Simulation summary

Si(100)-(2×1) with one OH and one H per dimer, all OH on the same side of the dimer row, reaction O-H* + SiMe3(NMe2) → O-SiMe3* + HNMe2 (first ligand exchange), 1.18 nm² cell; rev-vdW-DF2//r2SCAN+rVV10 (remark: not checked against measurements); E_ads before reaction (negative = bound): -0.81 eV; reaction energy from separated reactants to separated products: -0.91 eV; reaction energy ΔE, separated reactants → adsorbed products (before desorption): -1.21 eV; E_des of the gaseous product: 0.30 eV